First-principles data

r²SCAN predicts that YPtGe₂ (yttrium platinum germanide) in Immm has a 4d-projected local density of states at the Fermi level per eV per yttrium atom of 0.39, a 5d-projected local density of states at the Fermi level per eV per platinum atom of 0.15, a 4s-projected local density of states at the Fermi level per eV per germanium atom of 0.029 and a 4p-projected local density of states at the Fermi level per eV per germanium atom of 0.19.